{"formula": "YMo16O44", "sg": "R-3, No. 148", "xc": "r2SCAN", "shear modulus G [GPa]": 32, "elastic modulus (E) [GPa]": 75}
{"formula": "(110)-oriented CaAg5In surface", "sg": "I-4m2, No. 119", "xc": "RPBE", "remark": "relaxed again to a volume 8% larger than its try's", "RPBE adsorption energy of H [eV]": -0.02, "ΔE_OH* (RPBE) [eV]": -0.53, "RPBE adsorption energy of H relative to that of OH [eV]": 0.51}